BaYAgSe3 (space group Cmcm), (110) surface, 12.1 Å film by PET-OMAD-S (machine-learned potential) => surface energy per unit area 0.6 J m-2
(010) EuIrSn2 surface (space group Cmcm), t_film = 11.0 Å by r²SCAN (remark: doubtful: it includes the strain energy of another functional's geometry) => surface energy per unit area 0.8 J m-2
(001) PScTi surface (space group P4/nmm), t_film = 14.1 Å by r²SCAN => surface energy per unit area 1.3 J m-2
Zr2Pt2GaBi (space group I-42d), (110) surface, 8.9 Å film by r²SCAN => surface energy per unit area 1.7 J m-2
(11-20) AsGa4NP2 surface (space group P3m1), t_film = 5.6 Å by PET-OMat-S (machine-learned potential) => surface energy per unit area 0.5 J m-2
(010) Al6Ni5Pt surface (space group Cmmm), t_film = 12.3 Å by EAM (force field) => surface energy per unit area 1.0 J m-2
(100) Au6MgPd surface (space group I4/mmm), t_film = 10.0 Å by GGA-PBEsol => surface energy per unit area 1.3 J m-2
(11-20) BiCsSTe surface (space group R3m), t_film = 6.5 Å by GGA-PBEsol => surface energy per unit area 0.4 J m-2
(11-20) Mo3Ti2 surface (space group R-3m), t_film = 8.8 Å by EAM (force field) => surface energy per unit area 1.8 J m-2
(100) Al4Co2CuRu surface (space group I4/mmm), t_film = 9.8 Å by HSE (remark: doubtful: it includes the strain energy of another functional's geometry) => surface energy per unit area 1.6 J m-2
(010) AlAu4Pd surface (space group Amm2), t_film = 4.0 Å by HSE (remark: doubtful: it includes the strain energy of another functional's geometry) => surface energy per unit area 1.1 J m-2
(100) Ge2Nb2Ni surface (space group C2/m), t_film = 17.1 Å by r²SCAN => surface energy per unit area 1.9 J m-2
(100) Na2NbO4Tl surface (space group I-42m), t_film = 14.7 Å by MACE-MPA-0 (machine-learned potential) => surface energy per unit area 0.5 J m-2
(11-20) F6PdSr surface (space group R-3m), t_film = 10.9 Å by r²SCAN+rVV10 => surface energy per unit area 0.4 J m-2
(110) Al3CoCuNi surface (space group P4mm), t_film = 4.1 Å by PBEsol+SOC => surface energy per unit area 1.9 J m-2
TaRh2 (space group Cmmm), (010) surface, 17.9 Å film by r²SCAN => surface energy per unit area 2.8 J m-2